Computed values

Formula & Space group & System & Theory & Result \\
\hline
WMoN$_{2}$ & No. 26 & -1.5% biaxial strain in the (100) plane & DFT (r2SCAN) & density of electronic states g(E) within roughly 0.2 eV on either side of the Fermi level 0.336 states/eV per atom; strain energy per atom 11.34 meV per atom; mean in-plane stress (negative in compression) -12.21 GPa \\
1T-PtTe$_{2}$ & - & -0.5% biaxial strain in the (10-10) plane & DFT (PBEsol) & density of electronic states g(E) within roughly 0.2 eV on either side of the Fermi level 0.390 states/eV per atom; Fermi velocity averaged over the Fermi surface 5.632 10⁵ m/s; strain energy per atom 0.426 meV per atom; mean in-plane stress (negative in compression) -0.574 GPa \\
NaCl-type InSb & - & - & DFT (PBEsol) & density of electronic states g(E) within roughly 0.2 eV on either side of the Fermi level 0.644 states/eV per atom; Fermi velocity averaged over the Fermi surface 9.772 10⁵ m/s \\
Zr$_{2}$GeO$_{3}$ & No. 187 & - & DFT (PBE) & density of electronic states g(E) within roughly 0.2 eV on either side of the Fermi level 0.521 states/eV per atom \\